Calculated properties

| crystal | space group | system | method | remark | result |
|---|---|---|---|---|---|
| Li7Cu | Cmmm | on the lattice of Ag7Cu | PET-MAD-S 1.6 (machine-learned potential) | - | shear modulus (Hill average) 10.41 GPa; Young's modulus (Hill average) 26.76 GPa; Poisson's ratio (Hill average) 0.286; longitudinal speed of sound in a polycrystal 4.992 km/s; transverse speed of sound in a polycrystal 2.734 km/s; elastic Debye temperature 354.9 K |
| USb2 | Pa-3 | - | PET-OMat-S (machine-learned potential) | without LO-TO splitting | highest zone-center phonon frequency 138 cm⁻¹ |
| GeC | P3m1 | on the lattice of SiC | DFT (r2SCAN) | - | density of states within about 0.2 eV of the Fermi level 0.220 states/eV per atom |
| LaAg2BiS4 | P2/m | - | MACE-MPA-0 (machine-learned potential) | - | bulk modulus 57 GPa |